{"formula": "C13H14O5", "sg": "P2_1", "xc": "r2SCAN+rVV10", "carbon 2p occupation number per atom": 2.7, "occupied C 2p band centre relative to the VBM [eV]": -4.71, "hydrogen 1s occupation number per atom": 0.7, "occupied H 1s band centre relative to the VBM [eV]": -5.06, "oxygen 2p occupation number per atom": 4.5, "occupied O 2p band centre relative to the VBM [eV]": -3.66}
{"formula": "rubidium thallium niobium bromide RbTlNbBr6", "sg": "C2/c", "xc": "r2SCAN+rVV10 shifted to the HSE06 gap", "refractive index in the long-wavelength limit": 2.05, "high-frequency relative permittivity": 4.21, "RI at 589 nm": 1.96, "optical anisotropy Δn in the long-wavelength limit": 0.191, "birefringence at a wavelength of 589 nm": 0.132, "direct optical absorption onset E_onset at 1 μm⁻¹ [eV]": 1.45}
{"formula": "yttrium bismuth oxide YBiO3", "sg": "R3c", "xc": "r2SCAN shifted to the HSE06 gap with spin–orbit coupling", "refractive index in the long-wavelength limit": 2.21, "high-frequency relative permittivity": 4.90, "RI at 589 nm": 2.30, "optical anisotropy Δn in the long-wavelength limit": 0.036, "birefringence at a wavelength of 589 nm": 0.049, "Abbe coefficient": 18}
{"formula": "strontium iridium silicide SrIr3Si2", "sg": "P6/mmm", "xc": "DFT-r2SCAN", "DOS at EF [per eV per atom]": 0.32}
{"formula": "hafnium palladium silicide Hf3Pd2Si4", "sg": "C2/m", "xc": "DFT-r2SCAN", "Fermi-level DOS including spin-orbit effects [per eV per atom]": 0.35}
{"formula": "PdGeBi", "sg": "C2/m", "xc": "DFT-r2SCAN", "formation energy per atom [eV atom⁻¹]": -0.17}
{"formula": "Pb3SnTe4", "sg": "P4/mmm", "xc": "r2SCAN+rVV10", "avg. Bader charge (Pb) [e]": 0.76, "avg. Bader charge (Sn) [e]": 0.71, "avg. Bader charge (Te) [e]": -0.75}
{"formula": "LiPuAsO", "sg": "P4/nmm", "xc": "DFT-r2SCAN", "site-projected magnetic moment of Pu [μ_B]": 3.87, "site-projected magnetic moment of As [μ_B]": -0.18, "site-projected magnetic moment of O [μ_B]": -0.06}
{"formula": "Al2GeTe", "sg": "I-42d", "xc": "r2SCAN with spin–orbit coupling", "ΔSO [eV]": 0.45, "VB spin splitting [meV]": 0.00, "conduction-electron spin splitting [meV]": 0.00}
{"formula": "cesium thallium lanthanum chloride CsTl2LaCl6", "sg": "R3", "xc": "r2SCAN+rVV10", "distance to the convex hull [meV/atom]": 85, "cohesive energy (E_coh) [eV atom⁻¹]": 3.80, "density ρ [g/cm³]": 4.15, "formation energy with SOC [eV atom⁻¹]": -2.005}
{"formula": "C3H5N13O2", "sg": "C2/c", "xc": "r2SCAN+rVV10", "electron effective mass along the a axis [m_e]": 3.7, "electron mass parallel to the b-axis [m_e]": 5.3}
{"formula": "Ba2GeSi", "sg": "Amm2", "xc": "DFT-r2SCAN", "interband ε2 averaged over 800–2500 nm": 8.7}